Computed values

r2SCAN+rVV10 gives RuO3 (Pnma) a max. atomic moment of 0.52 μB, a magnetisation μ0M of 0.00 T, a Fermi-level spin polarization magnitude of 0.00 % and an E(lowest non-FM order) − E(FM) of -8.2 meV per magnetic atom.
r2SCAN+U gives Gd3TiO6 (P1) an average volume per atom of 13.5 Å^3/atom.
HSE06 gives yttrium sesquibromide (C2/m) a calculated Eg^dir of 1.26 eV.
r2SCAN+rVV10 gives In3NbS6 (P1) a calculated Eg of 0.33 eV.